First-principles data

At the r2SCAN+rVV10 level, LiBa3Pd (P63/mmc) shows a total magnetic moment per atom of 0.00 μ_B/atom.

At the PBEsol level, SrNi₆ (#162) (remark: the magnetic order is undecided) shows a total magnetic moment per atom of 0.44 μ_B/atom.